First-principles data

PBEsol on HSE06 geometries predicts that a pair made of Zn substituting for Al and Ga substituting for Al in AlN (charge +1, spin 1, about Cs symmetry, nucleus: Al with 4 N at 1.87 to 1.91 Å, 1.91 Å from the atom with the most spin) (remark: the isotropic part lacks core polarization) has an isotropic ²⁷Al hyperfine coupling a of -6.67 MHz and an axial ²⁷Al hyperfine coupling b (A∥ = a + 2b) of 0.59 MHz. PBEsol on HSE06 geometries gives F on O's site next to Y on Al's site in alpha-Al2O3 (R-3c) (charge 0, spin 1/2, about C1 symmetry, nucleus: Al with 5 O at 1.78 to 2.11 Å, 2.73 Å from the atom with the most spin) (remark: this charge is never the stable one; the isotropic part lacks core polarization) an isotropic ²⁷Al hyperfine coupling a of 716 MHz and an axial ²⁷Al hyperfine coupling b (A∥ = a + 2b) of 29.0 MHz. PBEsol on HSE06 geometries gives a pair made of P substituting for Si and Al substituting for Si in hafnon (HfO4Si) (charge -1, spin 1/2, about C1 symmetry, nucleus: Al with 4 O at 1.72 to 1.73 Å, part of the defect, 3.75 Å from the atom with the most spin) (remark: this charge is never the stable one; the isotropic part lacks core polarization) an isotropic ²⁷Al hyperfine coupling a of -0.16 MHz and an axial ²⁷Al hyperfine coupling b (A∥ = a + 2b) of 0.23 MHz. PBEsol on HSE06 geometries predicts that Al on Ti's site next to F on O's site in rutile TiO2 (P42/mnm) (charge +1, spin 1/2, about C1 symmetry, nucleus: Al with 5 O at 1.85 to 1.94 Å and 1 F at 1.92 Å, part of the defect, 1.94 Å from the atom with the most spin) (remark: the isotropic part lacks core polarization) has an isotropic ²⁷Al hyperfine coupling a of -16.1 MHz and an axial ²⁷Al hyperfine coupling b (A∥ = a + 2b) of 0.69 MHz.